{"compound": "β-Si3N4", "system": "O-Al pair (O(i)–Al(Si)), charge 0, spin 1/2, about C1 symmetry, nucleus: N with 2 Si at 1.73 to 1.74 Å and 1 Al at 1.84 Å, 2.33 Å from the atom with the most spin", "method": "hybrid DFT (HSE06)", "¹⁴N isotropic hyperfine coupling constant [MHz]": 20.2, "axial part b of the ¹⁴N hyperfine interaction (A∥ = a_iso + 2b) [MHz]": 20.3, "¹⁴N nuclear quadrupole coupling constant [MHz]": -1.69, "asymmetry parameter η": 0.79, "Voronoi atomic spin population ρ [electrons]": 0.388, "integrated s spin density inside the atomic PAW sphere [electrons]": 0.012}
{"compound": "wurtzite GaN", "space_group": "P63mc", "system": "vacancy of Ga next to interstitial H, charge 0, spin 1, about Cs symmetry, nucleus: N with 3 Ga at 1.88 to 1.89 Å, 3.41 Å from the atom with the most spin", "method": "r²SCAN on HSE06 geometries", "remark": "in a test radical the isotropic part was over 25% off the all-electron value", "¹⁴N isotropic hyperfine coupling constant [MHz]": 12.5, "axial part b of the ¹⁴N hyperfine interaction (A∥ = a_iso + 2b) [MHz]": 4.32}